First-principles data

Formula  Symmetry  Case  Functional  Remark  Result
RuLaBN  P4/nmm  -  DFT-PBEsol  without LO-TO splitting  maximum zone-center phonon frequency (no LO-TO splitting) 934 cm^-1
Li2NaBrI2  I4/mmm  at p = 3 GPa  DFT-r2SCAN  -  relative volume variation -10.56 %
AgPS  Pnma  at 4.5 GPa  DFT-HSE06  -  lattice constant a 11.83 Å; b 3.437 Å; cell parameter along the c axis 5.795 Å; crystallographic density Dx 4.819 g/cm^3; average nearest-neighbour interatomic distance 2.163 Å; minimum distance from Ag to its nearest neighbors 2.385 Å
HfGeO4  Cmmm  -  mBJ  -  me* 0.43 mₑ
Sn2LiBr5  P-1  lattice fixed to that of LiSn2Cl5  DD-r2SCANH+SOC  -  calculated VBM–CBM gap 2.73 eV
OsFeSrO6  P312  -  AM05  doubtful  volume 13.1 A^3/atom
Sc2S  P-3m1  uniaxial [1-100] strain of +3.6%  DFT-PBEsol  -  volume 20.4 A^3/atom
HfSb2  P4/nmm  under +6.75% shear between [110] and [001]  DFT-r2SCAN  -  lowest optical phonon frequency at Γ (imaginary shown as negative) 60.48 cm^-1